Crystal	Case	Method	Remark	Result
MoO2Cl2 on Mo(110) with 3.6 preadsorbed C2H5 per nm²	1.12 nm² surface supercell	rev-vdW-DF2	it may split as it lands	shortest Mo_ads–Mo_surf distance 2.35 angstrom; shortest interfacial Cl–Mo bond, adsorbate Cl to surface Mo 2.61 angstrom; shortest interfacial O–Mo bond, adsorbate O to surface Mo 2.10 angstrom; length of the longest Mo-Cl bond within the adsorbed species 2.69 angstrom; length of the longest Mo-O bond within the adsorbed species 2.06 angstrom
Mo(CH3NCH2)(N(CH3)2) adsorbed on Mo/N-terminated β-Mo2N(001)	-	rev-vdW-DF2	-	shortest Mo_ads–Mo_surf distance 2.42 angstrom; shortest interfacial N–Mo bond, adsorbate N to surface Mo 2.17 angstrom; length of the longest Mo-C bond within the adsorbed species 2.49 angstrom; r(Mo–N) within the adsorbate 2.09 angstrom; length of the longest C-N bond within the adsorbed species 1.47 angstrom; r(Mo–H) within the adsorbate 2.06 angstrom